Simulation summary

[HSE06] (1 0 0)-oriented La4SnSe3 surface [No. 139], 12.3 Å thick (remark: doubtful: it includes the strain energy of another functional's geometry): surface energy σ = 0.50 J m⁻²
[PET-MAD-S 1.6 (machine-learned potential)] (0 1 0)-oriented In5N2AsSb2 surface [No. 8], 4.0 Å thick: surface energy σ = 0.37 J m⁻²
[HSE06] (0 1 0)-oriented MgCdO2 surface [No. 59], 9.0 Å thick: surface energy σ = 0.67 J m⁻²
[LDA] Cu2SiS3 [Cmc21], (100) surface, 5.4 Å film (remark: doubtful: it includes the strain energy of another functional's geometry): surface energy σ = 0.42 J m⁻²
[HISS] (1 1 0)-oriented AgAu3Sn surface [No. 15], 9.1 Å thick (remark: doubtful: it includes the strain energy of another functional's geometry): surface energy σ = 0.69 J m⁻²
[optB88-vdW] SrCo2Ga2 [P4/nmm], (100) surface, 4.2 Å film (remark: doubtful: it includes the strain energy of another functional's geometry): surface energy σ = 1.06 J m⁻²
[PET-OMat-S (machine-learned potential)] (10-10)-oriented Y6FeSn2 surface [No. 189], 20.9 Å thick: surface energy σ = 0.92 J m⁻²
[EAM (force field)] (1 0 0)-oriented CoAg3Cu2 surface [No. 12], 8.2 Å thick: surface energy σ = 1.23 J m⁻²
[PBEsol] (0 1 0)-oriented CoNiTe4 surface [No. 12], 3.8 Å thick: surface energy σ = 0.63 J m⁻²
[LDA] (11-20)-oriented Y2NiZnO6 surface [No. 148], 5.4 Å thick (remark: doubtful: it includes the strain energy of another functional's geometry): surface energy σ = 1.45 J m⁻²
[PBEsol] uranium oxysulphide (UOS) [No. 129], (1 0 0) surface plane, 9.4 Å thick: surface energy σ = 1.03 J m⁻²
[PBEsol] (1 0 0)-oriented VSiSb surface [No. 129], 8.8 Å thick: surface energy σ = 1.79 J m⁻²
[HSE12] Rb2ReI6 [Fm-3m], (111) surface, 6.5 Å film (remark: not the ground state; doubtful: it includes the strain energy of another functional's geometry): surface energy σ = 0.04 J m⁻²
[WC] (0001)-oriented SnNi2Se3 surface [No. 164], 15.2 Å thick (remark: doubtful: it includes the strain energy of another functional's geometry): surface energy σ = 0.36 J m⁻²
[r²SCAN] (1 0 0)-oriented NaO2Cl surface [No. 15], 5.8 Å thick: surface energy σ = 0.23 J m⁻²
[r²SCAN] (1 1 0)-oriented TiNb2CN2 surface [No. 139], 4.3 Å thick: surface energy σ = 1.49 J m⁻²
[rigid-ion Morse (force field)] (10-10)-oriented B8 barium monoxide surface, 9.7 Å thick: surface energy σ = 0.84 J m⁻²
[HSE06] (11-20)-oriented Ru5Pt surface [No. 187], 4.1 Å thick (remark: doubtful: it includes the strain energy of another functional's geometry): surface energy σ = 3.13 J m⁻²
[HSE06] TiV2WN2 [Imm2], (010) surface, 4.2 Å film (remark: doubtful: it includes the strain energy of another functional's geometry): surface energy σ = 1.93 J m⁻²
[r²SCAN] LiSrZnF6 [P312], (11-20) surface, 5.1 Å film: surface energy σ = 0.43 J m⁻²
[BEEF-vdW] (1 0 0)-oriented Fe2Ir surface [No. 12], 8.3 Å thick (remark: doubtful: it includes the strain energy of another functional's geometry): surface energy σ = 2.61 J m⁻²
[LDA] (1 1 0)-oriented Cd3HgO4 surface [No. 31], 9.6 Å thick (remark: doubtful: it includes the strain energy of another functional's geometry): surface energy σ = 1.02 J m⁻²
[PET-MAD-S 1.6 (machine-learned potential)] (1 0 0)-oriented Ag2CdGeS4 surface [No. 121], 11.2 Å thick: surface energy σ = 0.66 J m⁻²
[optB88-vdW] (10-10)-oriented CaAu2In surface [No. 194], 4.1 Å thick (remark: doubtful: it includes the strain energy of another functional's geometry): surface energy σ = 1.06 J m⁻²
[PET-MAD-S 1.6+D3(BJ) (machine-learned potential)] (0 1 0)-oriented CuZnGaSe3 surface [No. 8], 5.9 Å thick: surface energy σ = 0.60 J m⁻²
[HSE06] (0 1 0)-oriented PtSn2 surface [No. 14], 9.9 Å thick (remark: doubtful: it includes the strain energy of another functional's geometry): surface energy σ = 0.87 J m⁻²
[MS-B86bl] (0 0 1)-oriented VGa2Al8 surface [No. 2], 6.9 Å thick (remark: doubtful: it includes the strain energy of another functional's geometry): surface energy σ = 1.01 J m⁻²
[mBEEF] (0 1 0)-oriented WIrRh surface [No. 11], 6.5 Å thick (remark: doubtful: it includes the strain energy of another functional's geometry): surface energy σ = 2.72 J m⁻²
[PET-MAD-S 1.6 (machine-learned potential)] (1 0 0)-oriented InAlSe2 surface [No. 2], 4.9 Å thick (remark: doubtful): surface energy σ = 0.15 J m⁻²
[vdW-DF2] (11-20)-oriented Ga3B2P3Sb2 surface [No. 160], 5.6 Å thick (remark: doubtful: it includes the strain energy of another functional's geometry): surface energy σ = 0.37 J m⁻²
[PBEsol] (10-10)-oriented Sr3PdSn3Bi2 surface [No. 189], 14.1 Å thick: surface energy σ = 0.46 J m⁻²
[TM] (0 1 0)-oriented IrPTe surface [No. 31], 9.8 Å thick: surface energy σ = 1.55 J m⁻²